Computed values

According to MS-B86bl, AgCl₆Rb₂Rh [Fm-3m] has a hole mass (harmonic mean over directions) of 2.821 m_e.

According to GGA-PBEsol, a manganese dopant on a cobalt site in AlCoFeNi [F-43m] (1/8 substitution) has a lattice constant a of 5.656 Å, a mean distance from the doped site to its 8 nearest neighbours of 2.458 Å and a change in volume per atom of 0.247 %.

According to HSE06 hybrid DFT, a phosphorus dopant on a germanium site (site 14 of 14) in ordered Sn₀.₁₂₅Ge₀.₈₇₅ [Pm] (7.14% P doping) has a density of states within about 0.4 eV of the Fermi level of 0.159 states/eV per atom.

According to r2SCAN meta-GGA, a neutral Pd-on-La antisite (18-fold site) in LaPdNi3B [P6/mmm] (36-atom cell, from the pure elements) has a defect formation energy of 1.32 eV.